DFT results

## amorphous In2O3, nearest metal to an H on metal at an O vacancy holding one H (charge +1)
LAK ΔSCF on r2SCAN geometries results
remark: not checked against measurements; a learned potential made the glass; without the cell's charged background, about 0.2 eV higher per unit of positive charge; some sites include a lasting rearrangement of the glass
mean In 3d core-level binding-energy shift over 12 In sites (relative to the In mean in the defect-free film): 0.22 eV
lowest In 3d chemical shift from the mean indium binding energy in the defect-free film (12 sites where the atom is indium): -0.16 eV
highest In 3d core-level shift among 12 In sites, relative to the mean In 3d binding energy of the defect-free film: 0.55 eV
mean In 3d binding-energy shift of the 5 sites coordinated by 4 O and 1 H, referenced to the mean for In in the defect-free film: 0.28 eV
mean In 3d binding-energy shift of the 7 sites coordinated by 5 O and 1 H, referenced to the mean for In in the defect-free film: 0.18 eV